First-principles data

According to DD-r2SCAN, a N substitutional on O adjacent to a N substitutional on O in IGZO (InGaZnO$_{4}$) in P2/m, monoclinic (chemically ordered cations, lowest-energy relaxed structure in each charge state) (remark: the pair may not be bound; not checked against measurements) has a relaxation volume in charge state -2 with the Fermi level at the valence band maximum of 2.5 Å^3, a defect relaxation volume in charge state -2 at E$_{F}$ = E$_{CBM}$ of -4.9 Å^3, a dE_f/dε_∥ ((001) biaxial strain, tension positive, charge state -2, E$_{F}$ = E$_{VBM}$) of -155 meV/% and a formation energy strain slope, uniaxial tension ∥ [100], q = -2, E$_{F}$ − E$_{VBM}$ = 0 of -42 meV/%.